Simulation summary

Crystal, Space group, Case, Method, Result
GeSe, -, "sheet, +0.75% uniaxial strain along a shortest lattice vector", LDA, energy relative to the unstrained structure 0.310 meV atom⁻¹; uniaxial stress as force per unit width (positive for tension) 0.326 N/m
Ge3Si3N8, "P3, #143", +2% biaxial strain in the (11-20) plane, PET-OMAD-S (machine-learned potential), energy relative to the unstrained structure 10.71 meV atom⁻¹; mean biaxial stress (tension positive) 7.357 GPa